{"compound": "amorphous In2O3", "system": "In atom (neighbours O at 2.08, 2.09, 2.14, 2.18 and 2.20 Å; nearest metal In at 3.16 Å; 2.32 Å from the defect) at an O vacancy (charge +2; the missing O was bonded to 4 In; nearest metals In at 2.3 Å, In at 2.5 Å, In at 2.5 Å, In at 2.6 Å and In at 3.1 Å)", "method": "r2SCAN ΔSCF", "remark": "not checked against measurements; a learned potential made the glass; without the cell's charged background, about 0.2 eV higher per unit of positive charge", "In 3d XPS binding energy shift vs. the mean over In atoms in the defect-free film [eV]": 0.23}
{"compound": "amorphous In-Ga-Zn-O (In:Ga:Zn = 5:1:3)", "system": "O atom (bonded to 3 In and 1 Zn; 3.68 Å from the defect) at an O vacancy holding two H (charge +2; as one H on metal and a hydroxyl; the missing O was bonded to 3 In and 1 Ga; nearest metals Ga at 1.8 Å, In at 2.3 Å, In at 2.3 Å, In at 2.3 Å and In at 3.5 Å)", "method": "r2SCAN", "remark": "not checked against measurements; a learned potential made the glass; without the cell's charged background, about 0.2 eV higher per unit of positive charge; with the core hole its sign may differ", "initial-state ΔBE(O 1s) vs. the O mean in the defect-free film [eV]": 0.30, "initial-state ΔBE(O 1s) vs. the same atom without the defect [eV]": 0.39}
{"compound": "antipolar Pbca ZrO₂ co-doped with 12.5% La and 6.25% Si on the cation sublattice and charge-compensated by 3.12% vacancies on the O sublattice", "system": "stress-free, one quasi-random Zr26La4Si2O62 cell", "method": "LDA", "remark": "not checked against measurements", "shortest edge length of the pseudo-cubic unit cell [Å]": 5.045, "intermediate-length cell edge in the pseudocubic setting [Å]": 5.108, "pseudocubic long-axis length [Å]": 5.251}
{"compound": "monoclinic HfO2", "space_group": "P21/c", "system": "Hg on Hf's site, net spin 1 μB at charge +1 and 0 μB at charge 0", "method": "HISS", "remark": "such values missed their lab check", "vertical emission energy for radiative capture of an electron by the defect in charge state +1 [eV]": 3.68, "vertical absorption energy for exciting an electron from the defect at charge 0 to the conduction band [eV]": 6.10}
{"compound": "the gas-phase reaction SiH3(iBu) → SiH2 + isobutane", "method": "ωB97M-V//PBE0-D3(BJ)", "remark": "this method missed its lab check", "ΔH‡ (298 K), one step [kJ/mol]": 292.3, "activation Gibbs energy ΔG‡ at 298 K and 1 bar for a single step [kJ/mol]": 291, "activation Gibbs energy ΔG‡ at 500 K and 1 bar for a single step [kJ/mol]": 291, "activation Gibbs energy ΔG‡ at 700 K and 1 bar for a single step [kJ/mol]": 290}
{"compound": "tetragonal (P42/nmc) Hf0.5Zr0.5O2 with Ga on 3.12% of the cation sites, Sc on 3.12% of the cation sites and compensating vacancies on 1.56% of the O sites", "system": "stress-free, one quasi-random Hf15Zr15GaScO63 cell", "method": "r2SCAN", "remark": "not checked against measurements", "calculated VBM–CBM gap (counting any defect levels) [eV]": 4.60}
{"compound": "gaseous Te(tBu)F", "system": "name: (tert-butyl)fluorotellurium", "method": "ωB97M-V//ωB97X-D3(BJ)", "Te(5p) character of the attached electron's orbital at the anion's equilibrium geometry [%]": 76, "F(2p) character of the attached electron's orbital at the anion's equilibrium geometry [%]": 16, "weight of the relaxed anion's excess-electron orbital outside the span of the occupied free-atom shells [%]": 5, "√⟨r²⟩ of the excess-electron orbital at the anion's equilibrium structure [Å]": 1.9}
{"compound": "Al(dmap)Cl2 adsorbed on Al-terminated θ-CuAl2(001)", "system": "dmap: 1-dimethylamino-2-propoxide", "method": "detailed balance with unit sticking on optB88-vdW//rev-vdW-DF2", "remark": "the same calculation in rev-vdW-DF2 missed its lab check on binding energies", "log10 of the rate constant for desorption in s⁻¹ at 200 °C": -2.2, "log10 of the rate constant for desorption in s⁻¹ at 300 °C": 1.3, "log10 of the rate constant for desorption in s⁻¹ at 400 °C": 3.7}
{"compound": "clean AlN(101̄0)", "system": "surface Al atom (bonded to 3 N, and to Cl of the adsorbate; 0.1 Å below the adsorbate-free surface's top heavy atom) beside intact adsorbed SiMe3Cl, coverage 1.08 per nm²", "method": "r2SCAN on r2SCAN+rVV10 geometries", "remark": "at best metastable, as a reacted form is lower", "Al Bader charge (ground state) [e]": 2.38, "Al Bader charge (core-hole state, incl. hole charge) [e]": 2.61}
{"compound": "CH₂N(ads) → CH₂(ads) + N(ads) on RhAl(110) with mixed Al/Rh termination", "method": "r2SCAN+rVV10//rev-vdW-DF2", "remark": "the same calculation in rev-vdW-DF2 missed its lab check", "forward activation barrier from the adsorbed reactant [eV]": 2.29}
{"compound": "F + Si system (two neutral atoms in free space)", "system": "lowest electronic state found", "method": "scalar-relativistic r2SCAN", "energy of the HOMO with the atoms 0.8 Å apart [eV]": -3.19, "energy of the HOMO with the atoms 0.9 Å apart [eV]": -3.02, "energy of the HOMO with the atoms 1 Å apart [eV]": -3.04, "energy of the HOMO with the atoms 1.1 Å apart [eV]": -3.15, "energy of the HOMO with the atoms 1.2 Å apart [eV]": -3.32, "energy of the HOMO with the atoms 1.3 Å apart [eV]": -3.53}
{"compound": "wurtzite GaN", "space_group": "P63mc", "system": "Ru on Ga's site, in its lowest form at each charge", "method": "DD-r2SCAN", "remark": "the spin is unsure; not checked against measurements", "P_min (q = -1, EF at VBM), lowest principal value of the elastic dipole tensor Pij (P > 0 for expansion) [eV]": 8.5, "intermediate principal value of the elastic dipole tensor (positive = expansive) for charge state -1, Fermi level at the VBM [eV]": 8.5, "highest elastic dipole principal value for the defect with charge -1, Fermi level at the top of the valence band (expansion positive) [eV]": 12.0}